First-principles data

Crystal, Space group, Case, Theory, Height of the lowest empty d state above the conduction band bottom from one-shot GW on top of HSE06 [eV]
triclinic Li₄NbO₅, No. 2, start: HSE06, spin-polarised G₀W₀@HSE06, 3.76